DFT results

| Crystal | System | Functional | Remark | CBM energy at 0.53 of the distance from Γ to K, referenced to the top-surface vacuum level [eV] | Share of the CBM partial charge density in layer 1 from the bottom [%] | Share of the CBM partial charge density in layer 2 from the bottom [%] | Share of the CBM partial charge density in layer 3 from the bottom [%] | Share of the CBM partial charge density in layer 4 from the bottom [%] | Share of the CBM partial charge density in layer 5 from the bottom [%] |
|---|---|---|---|---|---|---|---|---|---|
| 5-layer WS₂ with AbA BcB AbA BaB AcA stacking | registry given bottom first, anions in caps | rev-vdW-DF2 with spin-orbit coupling | not checked against measurements | -4.410 | 15 | 26 | 45 | 12 | 2 |